Simulation summary

r²SCAN+rVV10 gives one Nb atom on free-standing monolayer 1T-SnS2 with one S vacancy in the upper face (at its deepest site) a height above the sheet's mid-plane of -1.34 Å, a Bader charge of Nb of 1.51 e, a shortest Nb-S distance of 2.34 Å and a shortest Nb-Sn distance of 2.79 Å.

r2SCAN predicts that Nb on Hf's site next to interstitial H in monoclinic HfO2 (P21/c) (charge -1, C1 symmetry, local vibrational mode: the highest of 3, mainly a stretch of Nb-H) has a share of the mode's kinetic energy (on the defect's H) of 0.98.

r²SCAN+rVV10 predicts that the etch step (*Ge)2(*GeH)Si(OH) + HF(g) + HF(g) → (*Ge)(*GeH)SiF(OH) + *GeH + HF(g) (HF breaking the Si-Ge back bond, with a second HF as the proton's relay) on Si₀.₅Ge₀.₅(100) surface with OH on the Si atom and H on the Ge atom of every dimer, on alternating sides of the dimer row (reacting Si: initial d(Si-O) = 1.66 Å, d(Si-Ge) = 2.39, 2.39, 2.46 Å, 2.39 Å bond broken, 1.22 nm² supercell) (remark: not checked against measurements; one random arrangement of the alloy) has a co-adsorption energy of both molecules before reaction (negative if bound) of -1.43 eV, a reaction energy (from the separated reactants to the separated products) of -0.74 eV, a reaction energy (from the separated reactants to the separated products, at the best site found) of -0.90 eV and a reaction energy (from the separated reactants to the adsorbed products, before desorption) of -1.12 eV.

harmonic transition-state theory on r²SCAN+rVV10//rev-vdW-DF2 predicts that the reaction SiI₃OC(CH₃)(CHC(CH₃)(O))* → acac* + SiI₃* on Ni/Si-terminated NiSi(010) (axes b < a < c) (acac: acetylacetonate) (remark: the same calculation in rev-vdW-DF2 missed its lab check on barriers; a lower, chelated state may have been missed; it probably has a faster way to split; only an estimate, as no saddle converged) has a log10 of the forward rate constant in s⁻¹ (200 °C) of 8.6, a log10 of the forward rate constant in s⁻¹ (300 °C) of 9.4 and a log10 of the forward rate constant in s⁻¹ (400 °C) of 10.1.

LC-ωPBE-D3(BJ)/SMD//B3LYP-D4 predicts that the HCl-assisted H₂O₂ oxidation of the Si-Si bond of the Si model cluster SiH₂F-SiH₃ in aqueous solution (concerted oxidation pathway, 3 extra explicit waters, 1 mol L⁻¹ pre-associated etchant) (remark: this method missed its lab check) has a Gibbs energy barrier at 25 °C (largest rise from the reactants or any minimum reached first) of 110.7 kJ/mol and a log10 of the Eyring rate per bond in s⁻¹ (25 °C, 1 mol/L of preassociated etchant) of -6.6.

r²SCAN+rVV10 on r²SCAN geometries gives cleavage through a sheet of interstitial O in the (001) plane of MoSi2 (I4/mmm) (C11b structure, 2.44 O per nm² or 1 per 4 primitive cells of the plane, neutral cell, cut between atomic planes 1.33 Å apart, with Si outermost on both sides) (remark: not checked against measurements) a change in the relaxed work of separation per O atom (its segregation energy from the crystal to the new surface, negative if it embrittles) of -4.05 eV, a relative change in the relaxed work of separation (from the pure crystal's) of -28.9 % and a relaxed work of separation (both faces together) of 3.89 J/m².

r2SCAN gives the recoil ejection of ZnCl2 from the surface of a-InGaZnO₄ with OH (reconstructed) + 6.9 HCl nm⁻² (center-of-mass impulse on ZnCl₂ along the outward normal, with its Zn atom 2.13 Å below the highest atom and 2 Zn-Cl bonds to the substrate, cell area 1.16 nm², T = 0 K) (remark: a learned potential made the glass) a mean length of its Zn-Cl bonds to the surface (before the kick) of 2.38 Å, a mean Zn-Cl bond length within the group (before the kick) of 2.21 Å, a total Bader charge of the group (before the kick) of -0.15 e, a Bader charge of the kicked Zn (before the kick) of 1.15 e and a mean Bader charge of the Cl bonded to it (before the kick) of -0.64 e.

r²SCAN on HSE06 geometries gives the Zn–C complex (ZnAl–CAl) in alpha-aluminum oxide (No. 167) (charge -1, spin 1/2, about C1 symmetry, nucleus: Zn with 6 O at 1.92 to 2.20 Å, part of the defect, 2.84 Å from the atom with the most spin) (remark: the isotropic part lacks core polarization) an isotropic ⁶⁷Zn hyperfine coupling a of 1.74 MHz and an axial ⁶⁷Zn hyperfine coupling b (A∥ = a + 2b) of 0.30 MHz.

r²SCAN on HSE06 geometries predicts that the Ta–Sr complex (TaZr–SrZr) in monoclinic zirconium dioxide (No. 14) (charge 0, spin 1/2, about C1 symmetry, nucleus: Zr with 7 O at 2.04 to 2.24 Å, 3.13 Å from the atom with the most spin) (remark: this charge is never the stable one; the isotropic part lacks core polarization; in a test radical the isotropic part was over 25% off the all-electron value) has an axial ⁹¹Zr hyperfine coupling b (A∥ = a + 2b) of 0.23 MHz.

PBEsol ΔSCF on r²SCAN+rVV10 geometries gives a Co atom (bonded to 4 C and Co) of intact adsorbed Co2(CO)8 on clean Si-Co-Si trilayer-terminated CoSi₂(111) (adsorbed at a surface density of 0.91 × 10¹⁴ per cm²) (remark: its lab check passed, but had no case like this; its calibration, in a metal, may not carry over; at best metastable, as a reacted form is lower; a charge-transfer final state, so the main line may lie higher; less sure for a transition metal in a compound) a core-level Co 2p3/2 binding energy (from the Fermi level, calibrated to one measured line) of 780.43 eV.

TASK gives N_O-H complex near the a-HfO₂/a-In₃GaZn₂O₈ interface (6.4 Å into the a-In₃GaZn₂O₈ from interface 1) (remark: one site in one model; one charge is only metastable; the glass itself may hold the carrier; the passivant doesn't stay bonded at the defect; includes a wider rearrangement of the stack; its depth differs with its charge; the same calculation in HSE06 missed its lab check) a transition level above valence band of amorphous In3GaZn2O8 (+6/+4) of -0.46 eV and a transition level above valence band of amorphous In3GaZn2O8 (+5/+4) of -0.92 eV.

HISS gives Ga vacancy point defect near the junction of GaN(0001) and Al₀.₂₅Ga₀.₇₅N lattice-coherent with it in the plane (in GaN, 3.6 Å from interface 1 (GaN (0001), Ga face, against Al₀.₂₅Ga₀.₇₅N), 4 N neighbours) (remark: one site in one model; the same calculation in HSE06 missed its lab check) an effective correlation energy U (charge -1) of 0.50 eV and an effective correlation energy U (charge -2) of 0.42 eV.

HSE06 on r²SCAN geometries predicts that a hydroxyl's H at interstitial H (charge +1) in non-crystalline In-Ga oxide of metal composition In:Ga = 2:1 (remark: such values missed their lab check, which had only other elements; a learned potential made the glass; some sites include a lasting rearrangement of the glass) has a size of the quadrupole coupling C_Q of ²H (mean over the 11 sites where its O is bonded to 3 In) of 0.211 MHz, a size of the quadrupole coupling C_Q of ²H (mean over the 3 sites where its O is bonded to 1 In and 1 Ga) of 0.216 MHz and a size of the quadrupole coupling C_Q of ²H (mean over the 7 sites where its O is bonded to 1 In and 2 Ga) of 0.207 MHz.

one-shot HSE06 on r²SCAN+rVV10 orbitals and geometries predicts that a free-standing (10-10) film of 6 cation layers cut from wurtzite (P63mc) GaN (2×1 cell, bare, doped with 1 Al for Ga per 33 Å² cell, dopants in the middle layers) (remark: not checked against measurements) has a solution energy (taking up wurtzite AlN and giving off wurtzite GaN) of 0.036 eV per Al.

optB86b-vdW on r²SCAN geometries gives Os diffusion by exchange with a vacancy in TaC (tantalum carbide) (No. 225) (Ta-site substitutional–vacancy pair, vacancy also on the Ta site) (remark: not checked against measurements) a solute-vacancy binding energy (positive if they attract) of 0.29 eV.

DD-PBE0 on r²SCAN geometries predicts that an extra Ga atom in amorphous SiO2 of low density (charge +2, Fermi level at mid-gap, mean over cells' lowest sites) (remark: not checked against measurements; the glass is a bond-switching model) has a solution energy (against a free Ga atom) of 0.65 eV.